We ran DSH on RbCa2TaO5 (space group Immm, #71) and found that its calculated Eg is 6.29 eV.
When MoRuNiAl (space group F-43m, #216) (lattice parameters set to TiRuNiAl values) is calculated with r²SCAN+rVV10, the calculated Eg is 0.00 eV.
When RhCuGa2 (space group I-4m2, #119) (lattice parameters set to CoCuGa2 values) is calculated with HSE06, the calculated Eg is 0.00 eV.
When HfSnO4 (space group C2/m, #12) is calculated with HSE06, the calculated Eg is 4.56 eV.
When CdHfN2 (space group I-42d, #122) is calculated with DD-RSH-CAM, the calculated Eg is 2.75 eV.
When delta′-Ti2N (ε_biax = -3% in the (100) plane, all other strains zero) is calculated with PBEsol, the calculated Eg is 0.00 eV.
When ScRuCo2C (space group P4/mmm) (+2% biaxial strain in the (001) plane) is calculated with PBEsol+SOC, the calculated Eg is 0.00 eV.
We ran HSE06 on CsO2F2 (space group C2/m, #12) (lattice parameters set to RbO2F2 values) and found that its calculated Eg is 0.00 eV.
When MgHg4S5 (space group I-4m2) is calculated with r2SCAN, the calculated Eg is 0.38 eV.
When In5P2AsN2 (space group R3m, #160) is calculated with HSE06, the calculated Eg is 0.00 eV.
When AgAlO2 (space group P6_3/mmc, #194) is calculated with HSE06, the calculated Eg is 2.89 eV. Experiment gives AgAlO2 (orthorhombic β, Pna21) a band gap of 2.95 eV.
We ran LDA on PbSi5 (space group C2/m, #12) ((001) biaxial strain, ε = +2.4%) (remark: doubtful: the gap is so narrow that the bands may be crossed or inverted) and found that its calculated Eg is 0.05 eV.
When LiVOsSn (space group F-43m, #216) is calculated with PBEsol+DMFT, the calculated Eg is 0.00 eV.
When HfPb (space group Cmcm) is calculated with HSE06, the calculated Eg is 0.00 eV.
When AgBO2 (space group Cc) is calculated with GW (G₀W₀@r²SCAN), the calculated Eg is 3.24 eV.
We ran HSE06 on W2SiGe (space group Cmmm) and found that its calculated Eg is 0.00 eV.